{"compound": "hexagonal WTaSe₄", "space_group": "P6̄m2, hexagonal", "method": "PBE+D3(BJ)", "formation energy [eV/atom]": -0.67}
{"compound": "orthorhombic RuTiSi₂", "space_group": "Pmn2₁, orthorhombic", "method": "DFT-PBE", "remark": "doubtful: it includes the strain energy of another functional's geometry", "formation energy [eV/atom]": -0.57}
{"compound": "rhombohedral Bi₂MnSe₄", "space_group": "R3̄m, rhombohedral", "method": "optB88-vdW", "formation energy [eV/atom]": -0.42}
{"compound": "trigonal NbTiCN", "space_group": "P3m1, trigonal", "method": "PET-OMat-S (machine-learned potential)", "formation energy [eV/atom]": -0.75}